{"formula": "ErNi2Si2", "sg": "I4/mmm", "xc": "r²SCAN", "elastic constant (C11) [GPa]": 255, "elastic constant (C12) [GPa]": 77.9, "elastic constant (C13) [GPa]": 112, "elastic constant (C33) [GPa]": 248, "elastic constant (C44) [GPa]": 90.8, "elastic constant (C66) [GPa]": 60.1}
{"formula": "RbTiF4", "sg": "#127", "xc": "HSE", "calculated band gap [eV]": 3.44}
{"formula": "Fr2NbBr4Cl2", "sg": "#139", "xc": "r2SCAN+rVV10", "distance to the next valence band of its spin [eV]": 1.53}
{"formula": "SnSe2", "sg": "#122", "xc": "r2SCAN+rVV10", "bulk modulus [GPa]": 19}
{"formula": "BaVO3", "sg": "Pm-3m", "xc": "r2SCAN+U", "colour CIELAB (L*)": 54, "colour CIELAB (a*)": -8, "colour CIELAB (b*)": -8, "colour CIELAB (C*)": 11}
{"formula": "Rb5OsO6", "sg": "#12", "xc": "r²SCAN", "mean Bader charge (Rb) [e]": 0.84, "mean Bader charge (Os) [e]": 2.72, "mean Bader charge (O) [e]": -1.15}
{"formula": "Ba4Ge5Si2", "sg": "#10", "xc": "r²SCAN", "resistivity times mean free path along worst axis [×10⁻¹⁶ Ω m²]": 44.2}
{"formula": "Mg6CuIn3", "sg": "#11", "xc": "r²SCAN", "field gradient Vzz (Cu) [×10²¹ V/m²]": 1.09, "field gradient's asymmetry (Cu)": 0.96, "quadrupole coupling size (Cu) [MHz]": 5.80, "highest NQR line (Cu) [MHz]": 3.32}
{"formula": "Ca2Cu2Au", "sg": "#12", "xc": "r²SCAN", "interband ε2 (3 eV)": 6.4, "interband ε2 (5 eV)": 3.4}
{"formula": "RbRuO4", "sg": "I41/a", "xc": "r²SCAN", "electron density of states mass [m_e]": 8.3, "effective density of conduction states at 300 K [per cm³]": 6e+20, "distance to the next conduction band of its spin [eV]": 0.30, "hole mass [m_e]": 25, "hole density of states mass [m_e]": 29, "effective density of valence states at 300 K [per cm³]": 3.9e+21}
{"formula": "Cs2LiSbBr6", "sg": "#225", "xc": "r2SCAN+rVV10", "mean Bader basin volume (Cs) [Å³]": 38.8, "mean Bader basin volume (Li) [Å³]": 3.9, "mean Bader basin volume (Sb) [Å³]": 19.6, "mean Bader basin volume (Br) [Å³]": 38.4}
{"formula": "BaU4O10", "sg": "I4/mmm", "xc": "r2SCAN+U", "formation energy [eV per atom]": -3.50}
{"formula": "Cu2Se", "sg": "#90", "xc": "HSE", "calculated band gap [eV]": 0.17, "measured": "Cu2Se (fluorite, Fm-3m): band gap = 1.2 eV (300 K, direct, uncertain)"}
{"formula": "YIrAl", "sg": "#62", "xc": "r²SCAN", "states at Fermi level with spin-orbit coupling [per eV per atom]": 0.53, "cohesive energy with spin-orbit coupling [eV/atom]": 5.69}
{"formula": "La4Ga2N", "sg": "#12", "xc": "r²SCAN", "elastic constant (C46) [GPa]": 2.2}
{"formula": "Cd2(SO4)(OH)2", "sg": "#15", "xc": "r²SCAN", "calculated band gap [eV]": 3.37}